Calculated properties

r²SCAN+rVV10 run on H-Ge(111) surface with each top Ge atom singly terminated, etch step (*Ge)GeH2Cl → *GeH + GeHCl(g) (GeHCl leaving), in-plane cell area of 1.25 nm² finished: length of the new Ge-H bond in the product = 1.54 Å